First-principles data

Crystal  System  Functional  Remark  Result
Ru(0001) with one hcp-bound O atom per four top-layer Ru atoms (2×2 periodicity)  surface Ru atom (bonded to 9 Ru, and to Sn of the adsorbate; 1.2 Å below the adsorbate-free surface's top heavy atom) beside intact adsorbed Sn(NMe2)4, θ = 0.99 nm⁻²  RPBE ΔSCF on r²SCAN+rVV10 geometries  its lab check passed, but had no case like this; at best metastable, as a reacted form is lower; a bond of the surface opens  E_B(Ru 3d5/2) (E_F = 0, calibrated to one experimental line) 279.71 eV; ruthenium 3d5/2 core-electron binding energy shift (ΔCEBE) from the same level in the substrate -0.28 eV
bare RuAl(110)  surface Ru atom (bonded to 6 Al and 4 Ru, and to C and Al of the adsorbate; 0.1 Å above the adsorbate-free surface's top heavy atom) beside reacted AlMe2(OiPr) (split into C4H10AlO (on Al and Ru) and CH3 (on Ru)), coverage 1.00 per nm²  RPBE ΔSCF on r²SCAN+rVV10 geometries  its lab check passed, but had no case like this; its calibration, in a metal, may not carry over; other products may be lower  E_B(Ru 3d5/2) (E_F = 0, calibrated to one experimental line) 278.91 eV